Computed values

According to r2SCAN meta-GGA, Ga2I3 (R-3) has an electronic permittivity of 5.17.

At the r2SCAN meta-GGA level, InF₃ (R3̄c) shows an electronic permittivity of 2.23, a lowest optical vibration at Γ of 119 cm⁻¹ and a highest vibration at Γ, with the longitudinal shift of 602 cm⁻¹.